Formula; Symmetry; System; Method; Remark; Result
CoPt9Ni2; No. 123; zinc dopant on a nickel site, 1 in 8; r2SCAN; -; "DOS within ~0.4 eV of E_F 1.012 states/eV per atom; spin polarization P close to the Fermi level -30.43 %; cell spin magnetic moment 23.16 μB; max. atomic spin moment m_s 2.298 μB"
TiTaMo2; Cmcm; -; SOGGA; doubtful: it includes the strain energy of another functional's geometry; E_form -0.10 eV per atom
V7Si; I4/mmm; (100) surface, 10.5 Å film; LDA; doubtful: it includes the strain energy of another functional's geometry; surface energy 2.76 J/m²
CdZn2O3(1 0 0); No. 119; 6.6 Å film; HSE06; -; ionization energy 6.42 eV
BaMoF6; No. 166; -; PBEsol; -; calculated VBM–CBM gap 0.00 eV
CaMgTi2O6; No. 146; silver dopant on a magnesium site, 1 in 4; r2SCAN+D3(BJ)-ATM; -; substitution energy E_sub 6.77 eV
Ru4NiAl5; No. 123; -; PBEsol; -; E_form -0.66 eV per atom
TaWCr2; Fm-3m; Fe substituting for Cr, 1 in 16; r2SCAN; -; "lattice parameter a 6.081 Å; mean dopant–neighbour distance over the 8 closest atoms 2.635 Å; relative change in volume per atom -0.278 %"
Al8C3N4; No. 166; tantalum dopant on an aluminum site (next to 3 C), 1 in 24; OFR2; doubtful: it includes the strain energy of another functional's geometry; substitution energy E_sub 1.06 eV
Ti2NiAl; I4/mmm; -; r2SCAN; -; DOS within ~0.2 eV of E_F 1.028 states/eV per atom
NaReF6; No. 225; -; PBEsol; without LO-TO splitting; highest Γ-point phonon frequency 691 1/cm
Co4Pt5Zn; P4/mmm; -; LDA; -; "DOS within ~0.4 eV of E_F 1.132 states/eV per atom; spin polarization P close to the Fermi level -43.12 %; max. atomic spin moment m_s 1.735 μB"